Computed values

According to r2SCAN+rVV10, AlCl3(ads) on clean Ru(0001) (coverage 0.99 × 10¹⁴ cm⁻², molecular state) (remark: at best metastable, as a reacted form is lower in r2SCAN+rVV10) has a substrate deformation energy E_def,sub of 0.10 eV, an adsorbate deformation energy of 1.80 eV, an interaction energy of the deformed adsorbate and surface of -4.55 eV, a non-local van der Waals contribution to the adsorption energy of -0.54 eV, a ΔZPE of adsorption of 0.01 eV and a highest adsorbate harmonic frequency of 526 1/cm.

According to optB88-vdW//rev-vdW-DF2, cyclo[CCHCHCHCH] adsorbed on MoSi2(112), tetragonal polymorph, Si-terminated (remark: the same calculation in rev-vdW-DF2 missed its lab check) has an E_f (vs. CH4(g), H2(g)) of 5.40 eV.

At the r2SCAN-D4/SMD//B3LYP-D4 level, H3PO4-assisted aqueous Si–N bond hydrolysis at Si(NH2)2-NH in the cyclic silicon nitride cluster model Si(NH2)2NH(SiH2NH)2 (extra explicit waters: 3, etchant: 1 M, mechanism: associative) (remark: this method missed its lab check; in ωB97M-V/SMD it lies below a neighboring minimum, so is no barrier from that side) shows a free energy at 25 °C of the second activated complex (2 hydrogen transfers) relative to the sum of the individual reactant free energies of -7.5 kJ mol⁻¹.

At the r2SCAN meta-GGA level, Co at the coincidence interface of Ru(0001) with β-Si3N4(0001) (one solute atom per 1.58 nm², matched at 25:3 surface cells, rotated by 30°, Si3N4 strained by 2.6% and 2.6%) (remark: this method missed its lab check; an idealized interface, with no sites tried inside the Si3N4) shows a change in ideal work of separation per segregant atom, Rice-Wang thermodynamic model, segregant on the Ru fracture surface (negative if embrittling) of 0.18 eV and a ΔW_sep (solute on the Ru fracture surface) of 0.02 J/m².

At the r2SCAN+rVV10//rev-vdW-DF2 level, the reaction Mo((CH3)3CNH)(NH2)* → Mo((CH3)3CNH2)(NH)* on Mo/N-terminated β-Mo2N(001) (remark: the same calculation in rev-vdW-DF2 missed its lab check; the program warned about an electronic state) shows a forward barrier Ea,fwd, referenced to the adsorbed reactant of 2.17 eV.

According to r2SCAN+rVV10, an unsupported (-111) nanosheet comprising 5 cationic layers of m-Hf0.5Zr0.5O2 (P21/c) (ordering: alternating Hf/Zr planes, surface substitution: O → 2 Cl, substitutions per face per cell: 1, cell area: 44 Å²) (remark: not checked against measurements; the k-mesh can miss a band edge) has an electron affinity (E_vac − bulk EC), higher-E_vac face of 3.80 eV and a bulk-referenced electron affinity (lower-vacuum-level side) of 3.77 eV.

According to ωB97M-V/SMD//B3LYP-D4, the aqueous-phase hydrolysis of the Ga-P linkage by water in the Ga(OH)2(H2O)-PH2 cluster representing GaP (hydrolysis in pure water, 3 additional explicit water molecules) (remark: this method missed its lab check; the change with temperature is unreliable; the metal has fewer neighbors than in many solids, so may react far more easily than its film; the metal may hold too few waters; ωB97M-V's barriers on metals are below measured ones) has a ΔG‡ at 80 °C (maximum rise in G from the reactants or any prior minimum) of 76.8 kJ mol⁻¹, a log10 of the pseudo-first-order Eyring rate constant per bond in s⁻¹ at 80 °C in pure water of 1.5, a ΔG‡ at 160 °C (maximum rise in G from the reactants or any prior minimum) of 91.8 kJ mol⁻¹ and a log10 of the pseudo-first-order Eyring rate constant per bond in s⁻¹ at 160 °C in pure water of 1.9.

At the ωB97M-V//ωB97X-D3(BJ) level, the gas-phase dissociative ionization e⁻ + ZrCl3(OSiMe3) → ZrCl3⁺ + OSiMe3 + 2 e⁻ (remark: not checked against measurements) shows a thermodynamic energy threshold E_thr at 0 K of 13.65 eV.

At the HSE06 on r2SCAN+rVV10 geometries level, Sr-doped polar orthorhombic HfO2 (Pca2₁) with Sr on 3.12% of cation sites and charge-compensating vacancies on 1.56% of O sites ((001) film, equibiaxial strain -3%, one SQS realization, cell contents Hf31SrO63) (remark: not checked against measurements) shows a theoretical band gap (counting any defect levels) of 5.4 eV.

At the r2SCAN+rVV10 level, a 5-atom Pd cluster on monolayer MoS2 (unreacted with the surface) (remark: this method missed its lab check) shows an energy of the heaped or upright form less the flat-lying form of -0.05 eV.

At the HSE06-D3(BJ)//r2SCAN+rVV10 level, the reaction [C2H3O2]* + WF6 → F* + [C2H3O2]WF5 at a full inhibitor layer of acetic acid (bound by AcOH + NH2* → C2H3O2* + NH3; 4.3 per nm²) on amorphous Si3N4 with 4.3 NH2 and 4.3 NH per nm² (1.16 nm² cell) (remark: not checked against measurements; its edge-sharing tetrahedra may be unusually reactive; one patch of a glass that a learned potential made; the by-product is still bonded; the slab has a lower form) shows an E(intermediate with bound byproduct) − E(separated reactants) of 0.97 eV.

At the PBE0-D3(BJ)//ωB97X-D3(BJ) level, the gas-phase insertion pathway from Ga(CH3)3 + SiCl2 to Ga(SiCl2CH3)(CH3)2 shows a ΔrH(298 K) of -192.8 kJ mol⁻¹.